DFT results

- Bi3C2Sc6 [#139], (101) face, 13.0 Å thin film: r²SCAN+SOC WF 3.17 eV
- Br2LiRb [#71], (100) face, 4.3 Å thin film: HISS conduction band minimum below the vacuum level 1.47 eV
- AuNi3Sb8 [#148]: PET-OMat-S (machine-learned potential) average volume per atom 22.0 Å3/atom
- Mo2Ti [#139]: PBEsol average DOS within approximately ±0.4 eV of the Fermi level 0.863 states/eV per atom
- ZrNb2VN4 [Pmm2], W substituting for Nb (site 1 of 2), 1 in 8: PBEsol average DOS within approximately ±0.4 eV of the Fermi level 0.387 states/eV per atom
- Hg5S3Se3Zn [#156], Cl_S (site 3 of 3), site fraction 1/9: PBEsol (remark: doubtful) ΔE_sub -0.12 eV
- Ca3La3Pd4 [#5], neutral La_Pd (site 3 of 3), 30-site supercell: r²SCAN average DOS within approximately ±0.4 eV of the Fermi level 0.790 states/eV per atom
- Ni5V [#12]: SevenNet-l3i5 (machine-learned potential) compression modulus 221 GPa
- Ge2Pt4Sr [#136], neutral V_Ge, 28-site supercell: PBEsol average DOS within approximately ±0.4 eV of the Fermi level 0.401 states/eV per atom
- Cd2NbO7Ta [#8]: SOGGA11-X calculated band gap 6.71 eV
- Al2CuNi2Pt [#99], (110) face, 8.2 Å thin film: r²SCAN-L WF 4.86 eV
- Sn3S4Se2 [R3], sheet, 2 layers: HISS calculated minimum vertical band gap 2.467 eV, direction-averaged hole mass m_h (harmonic mean) 0.497 m_0
- α-MoO3 [#62], As_Mo, 25% As substitution: rVV10 total magnetic moment per cell 0.988 μ_B, highest spin magnetic moment among all atomic sites 0.509 μ_B
- CdSTe3Zn3 [#6], neutral V_Te (site 6 of 6), 32-atom supercell, elemental reference states: PBEsol E_f 3.14 eV
- Al4CoCu2 [#166], (11-20) face, 5.5 Å thin film: PBEsol (remark: doubtful) DOS spin polarization near E_F -19.37 %
- AsNbO5 [#85], Ta_Nb, site fraction 1/8: HISS (remark: doubtful: the cell isn't fully relaxed) calculated widest gap in the density of states around E_F 6.236 eV, calculated energy gap between occupied and unoccupied states 6.236 eV
- Ba2PdSe [#166]: r²SCAN average volume per atom 35.7 Å3/atom
- Be2MgP2 [#164], (11-20) face, 10.9 Å thin film: WC conduction band minimum below the vacuum level 3.72 eV
- PtS7Sn3Te [#160], neutral S_Sn, 24-site supercell: HSE06 calculated widest gap in the density of states around E_F 1.152 eV, calculated energy gap between occupied and unoccupied states 1.152 eV
- TiTaW2 [F-43m], (110) surface, 9.0 Å film: PBEsol surface energy γ 2.78 J/m2
- AuMgPdY [#216], (110) face, 9.6 Å thin film: r²SCAN average nearest-neighbor distance 2.804 Å, film thickness measured between the outermost atomic centers 7.524 Å, minimum nearest-neighbour distance 2.775 Å
- Ge11Si [#1], neutral Ge_i, supercell of 36 atoms, under germanium-rich conditions: LDA (remark: doubtful: it includes the strain energy of another functional's geometry) E_f 3.26 eV
- BaPtZn [#187]: PBEsol compression modulus 60 GPa
- MgPtNiAl [F-43m], (110) surface, 4.3 Å film: r²SCAN+rVV10 WF 4.12 eV
- Al3Ca2MgPt4 [#115], In_Mg, site fraction 1/4: HSE06 average DOS within approximately ±0.4 eV of the Fermi level 0.351 states/eV per atom
- Al3NiSc3Si2, (10-10) slab, thickness t ≈ 11 Å (ordered-cell indices), Mg substitution at the outermost Sc sites: mBEEF average DOS within approximately ±0.2 eV of the Fermi level 0.409 states/eV per atom
- In2Nb5 [#12], (100) face, 9.9 Å thin film: WC (remark: doubtful: it includes the strain energy of another functional's geometry) surface energy γ 2.13 J/m2
- FeMn3 [#194], (10-10) face, 12.7 Å thin film: PBEsol (remark: doubtful) magnetic moment 0.03 Bohr magnetons per atom
- Ru9Ir5 [P3m1], Co substituting for Ru (site 4 of 9), 3.7% Co: r²SCAN+rVV10 average DOS within approximately ±0.4 eV of the Fermi level 0.861 states/eV per atom, DOS spin polarization near E_F -0.81 %, highest spin magnetic moment among all atomic sites 1.804 μ_B
- AgCuMgY [#216], neutral V_Mg, 32-atom supercell, elemental reference states: r²SCAN+SOC (remark: doubtful) E_f 1.88 eV
- As3GaIn4P2 [#5], (100) face, 9.3 Å thin film: HISS calculated band gap 1.60 eV
- TaRh2Zn [I4/mmm], Hg substituting for Zn, 1 in 8: r²SCAN lattice parameter a 4.104 Å, length of lattice vector c 6.977 Å, average bond length at the dopant site (12 nearest neighbors) 2.813 Å, relative variation of the volume per atom 1.255 %